## alpha-SrCN2
r²SCAN results
lattice thermal conductivity along a at 300 K by the Boltzmann equation in r2SCAN: 4.25 W/(m K)
lattice thermal conductivity along b at 300 K by the Boltzmann equation in r2SCAN: 6.26 W/(m K)
lattice thermal conductivity along c at 300 K by the Boltzmann equation in r2SCAN: 3.22 W/(m K)
free path beyond which half of the heat is carried at 300 K by the Boltzmann equation in r2SCAN: 16.2 nm
mean lattice thermal conductivity with one isotope of each element at 300 K by the Boltzmann equation in r2SCAN: 4.60 W/(m K)
share of the heat-carrying phonons' scattering that is by four-phonon collisions at 300 K by the Boltzmann equation in r2SCAN: 32.4 %

## MgBeTe2 (I-42d, no. 122)
r²SCAN+rVV10 results
lattice thermal conductivity along a at 300 K by the Boltzmann equation in r2SCAN: 15.98 W/(m K)
lattice thermal conductivity along b at 300 K by the Boltzmann equation in r2SCAN: 15.98 W/(m K)
lattice thermal conductivity along c at 300 K by the Boltzmann equation in r2SCAN: 14.18 W/(m K)
free path beyond which half of the heat is carried at 300 K by the Boltzmann equation in r2SCAN: 91.1 nm
mean lattice thermal conductivity with one isotope of each element at 300 K by the Boltzmann equation in r2SCAN: 17.44 W/(m K)
share of the heat-carrying phonons' scattering that is by four-phonon collisions at 300 K by the Boltzmann equation in r2SCAN: 13.6 %

## ZnO (P6_3mc, no. 186)
r²SCAN results
lattice thermal conductivity along a at 300 K by the Boltzmann equation in r2SCAN: 37.46 W/(m K)
lattice thermal conductivity along b at 300 K by the Boltzmann equation in r2SCAN: 37.46 W/(m K)
lattice thermal conductivity along c at 300 K by the Boltzmann equation in r2SCAN: 36.99 W/(m K)
free path beyond which half of the heat is carried at 300 K by the Boltzmann equation in r2SCAN: 98.2 nm
mean lattice thermal conductivity with one isotope of each element at 300 K by the Boltzmann equation in r2SCAN: 41.19 W/(m K)
share of the heat-carrying phonons' scattering that is by four-phonon collisions at 300 K by the Boltzmann equation in r2SCAN: 13.0 %
lab value: ZnO (wurtzite, P63mc): thermal conductivity = 60 W/(m K) (in the basal plane), thermal conductivity = 69 W/(m K) (along c)

## Pd3SnO8 (P2, no. 3)
r²SCAN results
lattice thermal conductivity along a at 300 K by the Boltzmann equation in r2SCAN: 24.26 W/(m K)
lattice thermal conductivity along b at 300 K by the Boltzmann equation in r2SCAN: 26.13 W/(m K)
lattice thermal conductivity along c at 300 K by the Boltzmann equation in r2SCAN: 29.36 W/(m K)
free path beyond which half of the heat is carried at 300 K by the Boltzmann equation in r2SCAN: 149.9 nm
mean lattice thermal conductivity with one isotope of each element at 300 K by the Boltzmann equation in r2SCAN: 27.29 W/(m K)
share of the heat-carrying phonons' scattering that is by four-phonon collisions at 300 K by the Boltzmann equation in r2SCAN: 2.8 %

## Ba2Sn3O8 (C2/m, no. 12)
r²SCAN results
lattice thermal conductivity along a at 300 K by the Boltzmann equation in r2SCAN: 5.24 W/(m K)
lattice thermal conductivity along b at 300 K by the Boltzmann equation in r2SCAN: 6.52 W/(m K)
lattice thermal conductivity along c at 300 K by the Boltzmann equation in r2SCAN: 8.01 W/(m K)
free path beyond which half of the heat is carried at 300 K by the Boltzmann equation in r2SCAN: 62.1 nm
mean lattice thermal conductivity with one isotope of each element at 300 K by the Boltzmann equation in r2SCAN: 6.63 W/(m K)
share of the heat-carrying phonons' scattering that is by four-phonon collisions at 300 K by the Boltzmann equation in r2SCAN: 3.3 %

## B2AsP (I-42d, no. 122)
r²SCAN results
lattice thermal conductivity along a at 300 K by the Boltzmann equation in r2SCAN: 262.92 W/(m K)
lattice thermal conductivity along b at 300 K by the Boltzmann equation in r2SCAN: 262.92 W/(m K)
lattice thermal conductivity along c at 300 K by the Boltzmann equation in r2SCAN: 263.17 W/(m K)
free path beyond which half of the heat is carried at 300 K by the Boltzmann equation in r2SCAN: 748.6 nm
mean lattice thermal conductivity with one isotope of each element at 300 K by the Boltzmann equation in r2SCAN: 274.21 W/(m K)
share of the heat-carrying phonons' scattering that is by four-phonon collisions at 300 K by the Boltzmann equation in r2SCAN: 3.4 %

## AlGe2Si2As (Pmn2_1, no. 31)
r²SCAN+rVV10 results
lattice thermal conductivity along a at 300 K by the Boltzmann equation in r2SCAN: 54.98 W/(m K)
lattice thermal conductivity along b at 300 K by the Boltzmann equation in r2SCAN: 31.29 W/(m K)
lattice thermal conductivity along c at 300 K by the Boltzmann equation in r2SCAN: 38.69 W/(m K)
free path beyond which half of the heat is carried at 300 K by the Boltzmann equation in r2SCAN: 567.6 nm
mean lattice thermal conductivity with one isotope of each element at 300 K by the Boltzmann equation in r2SCAN: 45.10 W/(m K)
share of the heat-carrying phonons' scattering that is by four-phonon collisions at 300 K by the Boltzmann equation in r2SCAN: 7.2 %

## K2NaTlZn6O8 (P21)
r²SCAN results
lattice thermal conductivity along a at 300 K by the Boltzmann equation in r2SCAN: 0.85 W/(m K)
lattice thermal conductivity along b at 300 K by the Boltzmann equation in r2SCAN: 1.01 W/(m K)
lattice thermal conductivity along c at 300 K by the Boltzmann equation in r2SCAN: 1.37 W/(m K)
free path beyond which half of the heat is carried at 300 K by the Boltzmann equation in r2SCAN: 5.6 nm
mean lattice thermal conductivity with one isotope of each element at 300 K by the Boltzmann equation in r2SCAN: 1.07 W/(m K)
share of the heat-carrying phonons' scattering that is by four-phonon collisions at 300 K by the Boltzmann equation in r2SCAN: 13.0 %

## ordered GeSe0.5S0.5 (Pmc2_1, no. 26)
r²SCAN+D4 results
lattice thermal conductivity along a at 300 K by the Boltzmann equation in r2SCAN: 9.67 W/(m K)
lattice thermal conductivity along b at 300 K by the Boltzmann equation in r2SCAN: 3.47 W/(m K)
lattice thermal conductivity along c at 300 K by the Boltzmann equation in r2SCAN: 1.62 W/(m K)
share of the heat-carrying phonons' scattering that is by four-phonon collisions at 300 K by the Boltzmann equation in r2SCAN: 11.0 %
free path beyond which half of the heat is carried at 300 K by the Boltzmann equation in r2SCAN: 29.5 nm
mean lattice thermal conductivity with one isotope of each element at 300 K by the Boltzmann equation in r2SCAN: 5.15 W/(m K)

## AgCdInS3 (Cm, no. 8)
r²SCAN+rVV10 results
lattice thermal conductivity along a at 300 K by the Boltzmann equation in r2SCAN: 0.95 W/(m K)
lattice thermal conductivity along b at 300 K by the Boltzmann equation in r2SCAN: 1.50 W/(m K)
lattice thermal conductivity along c at 300 K by the Boltzmann equation in r2SCAN: 0.87 W/(m K)
free path beyond which half of the heat is carried at 300 K by the Boltzmann equation in r2SCAN: 9.2 nm
mean lattice thermal conductivity with one isotope of each element at 300 K by the Boltzmann equation in r2SCAN: 1.11 W/(m K)
share of the heat-carrying phonons' scattering that is by four-phonon collisions at 300 K by the Boltzmann equation in r2SCAN: 42.0 %

## Mn3GeO8 (Pmmm, no. 47)
r²SCAN results
remark: without scattering by spins
lattice thermal conductivity along a at 300 K by the Boltzmann equation in r2SCAN: 30.75 W/(m K)
lattice thermal conductivity along b at 300 K by the Boltzmann equation in r2SCAN: 33.96 W/(m K)
lattice thermal conductivity along c at 300 K by the Boltzmann equation in r2SCAN: 65.57 W/(m K)
mean lattice thermal conductivity with one isotope of each element at 300 K by the Boltzmann equation in r2SCAN: 44.23 W/(m K)
lattice thermal conductivity in its best direction at 300 K by the Boltzmann equation in r2SCAN: 65.57 W/(m K)

## MgAl2SiAs4 (Cmcm, no. 63)
r²SCAN results
lattice thermal conductivity along a at 300 K by the Boltzmann equation in r2SCAN: 10.78 W/(m K)
lattice thermal conductivity along b at 300 K by the Boltzmann equation in r2SCAN: 9.72 W/(m K)
lattice thermal conductivity along c at 300 K by the Boltzmann equation in r2SCAN: 15.59 W/(m K)
free path beyond which half of the heat is carried at 300 K by the Boltzmann equation in r2SCAN: 112.7 nm
mean lattice thermal conductivity with one isotope of each element at 300 K by the Boltzmann equation in r2SCAN: 12.08 W/(m K)
share of the heat-carrying phonons' scattering that is by four-phonon collisions at 300 K by the Boltzmann equation in r2SCAN: 12.0 %